1T-SnSe2 (space group P-3m1), Te substituting for Se, 1 in 18 by HSE06+D3(BJ) (remark: doubtful: it includes the strain energy of another functional's geometry) => substitution energy 0.60 eV
HfZrPtSe6 (space group P3m1), Sb_Se defect (site 6 of 6), sublattice concentration 1/24 by r2SCAN+rVV10 => lattice constant a 3.766 Å, lattice constant c 17.67 Å, mean distance from the doped site to its 3 nearest neighbours 2.620 Å, change in volume per atom 0.025 %
Ca5Au2 (space group P-1), Hf_Ca defect (3-fold site), sublattice concentration 1/20 by PET-OMat-S (machine-learned potential) => substitution energy 1.56 eV
Sn2PtSe6 (space group P-31m), 2D slab, 4 layers thick by HSEsol => calculated smallest direct gap 1.761 eV
Ti12PtIn3 (space group P4/mmm), neutral V_Ti defect (site 2 of 5), 32 atoms/cell by r2SCAN => density of states within about 0.4 eV of the Fermi level 1.215 states/eV per atom
HfMo2O8 (space group P-3m1), sheet, 1 layer by HSE06 => calculated smallest direct gap 4.955 eV, hole mass (harmonic mean over directions) 5.190 m_e
ilmenite magnesium titanate, Au_Ti defect, sublattice concentration 1/14 by HSE06 => calculated widest gap near the Fermi level 1.898 eV, calculated gap between filled and empty levels 1.065 eV, net spin moment of the cell 1 μB, largest spin moment on one atom 0.388 μB [experimental value: undoped MgTiO3 (R-3): band gap = 3.7 eV (298 K)]
Zn7S4Te3 (space group R3m), neutral S vacancy (site 2 of 4), 42-atom cell, from the pure elements by HSE06 (remark: doubtful: it includes the strain energy of another functional's geometry) => formation energy 4.03 eV
Y3BiO4Se2 (space group Amm2) by r2SCAN+rVV10 => volume 17.6 Å³ per atom
dihafnium silicide (Hf2Si), thin (10-10)-oriented layer, roughly 12 Å in thickness, outermost Hf sites occupied by Ti by HSE12s (remark: doubtful) => work function 3.73 eV
CaIrGa4 (space group Pmma), Hg substituting for Ga (next to 2 Ca, 8 Ga and 2 Ir), 1 in 16 by vdW-DF (remark: doubtful: it includes the strain energy of another functional's geometry) => substitution energy 0.04 eV
Sb2Se2Te (space group R3m) by GW (G0W0@r2SCAN) => calculated widest gap near the Fermi level 0.606 eV, calculated gap between filled and empty levels 0.606 eV
H2MnPCO6 (space group C2/m) by HSE03 => calculated widest gap near the Fermi level 4.074 eV, calculated gap between filled and empty levels 4.074 eV, largest spin moment on one atom 4.469 μB
AlB2N3 (space group P63/mcm), 2D slab, 3 layers thick by rVV10 => cleavage energy 0.36 J/m²
MgCd2S3 (space group Cm), neutral V_Cd defect (site 4 of 4), 36 atoms/cell by PBEsol (remark: doubtful: the moment doesn't fit the electron count, so bands are partly filled on this k-mesh) => net spin moment of the cell 1.266 μB, largest spin moment on one atom 0.186 μB
Sc3Ir2Ni (space group P-3m1), Co_Ir defect (site 2 of 3), sublattice concentration 1/12 by PBEsol => substitution energy 1.21 eV
Ti3SiO8 (space group Pm), neutral Si_i defect, 24-atom supercell, elemental reference states by r2SCAN => formation energy 2.73 eV
indium antimonide (InSb), Zr_In defect, sublattice concentration 1/16 by r2SCAN => lattice constant a 6.572 Å, mean distance from the doped site to its 4 nearest neighbours 2.837 Å, change in volume per atom 0.706 %
ordered TaW0.5Mo0.5 (space group P4/mmm), (110) surface plane, slab thickness = 6.8 Å by BEEF-vdW => calculated band gap 0.00 eV
AlInGa6As2Sb6 (space group Cm) by LDA => density of states within about 0.4 eV of the Fermi level 0.060 states/eV per atom
Co2AuCuSn4 (space group P-3m1), (10-10) surface, 3.5 Å film by HSE06 (remark: doubtful) => net magnetic moment 0.49 μB per atom
Al6NP4As (space group Pm), neutral V_Al defect (site 2 of 6), 24-atom supercell, elemental reference states by LDA (remark: doubtful: it includes the strain energy of another functional's geometry) => formation energy 3.87 eV
Y3RhPd2In2Sn (space group Amm2) by PBEsol => bulk modulus 104 GPa
PtNiCu3 (space group Imm2) by MACE-MPA-0 (machine-learned potential) => shear modulus (Hill average) 59.11 GPa, Young's modulus (Hill average) 158.1 GPa, Poisson's ratio (Hill average) 0.338, longitudinal speed of sound in a polycrystal 4.534 km/s, transverse speed of sound in a polycrystal 2.244 km/s, elastic Debye temperature 322.5 K
MgSe2 (space group C2/m), (010) surface plane, slab thickness = 8.9 Å by HISS+SOC => electron affinity 4.47 eV
Cs2PoAt6 (space group Fm-3m), (111) surface plane, slab thickness = 20.7 Å by HISS => ionization potential 6.22 eV
SrAgAl2Si (space group Imm2) by r2SCAN+SOC => volume 20.8 Å³ per atom
CoPd2Ni5 (space group Immm), (001) surface plane, slab thickness = 7.5 Å by BEEF-vdW => density of states within about 0.2 eV of the Fermi level 1.499 states/eV per atom, spin polarisation near the Fermi level -74.85 %, largest spin moment on one atom 1.679 μB
Hf3Co4Ge4 (space group Immm) by HISS => density of states within about 0.4 eV of the Fermi level 0.322 states/eV per atom
Ir8In (space group I4/mmm) by MACE-MPA-0 (machine-learned potential) => volume 14.9 Å³ per atom
NbNi2Al (space group P4/mmm) by HSE06 => density of states within about 0.2 eV of the Fermi level 0.493 states/eV per atom, mean Fermi velocity 5.740 10⁵ m/s
Gd2OS2 (space group P21/c) by PBEsol => shortest distance between two atoms 2.259 Å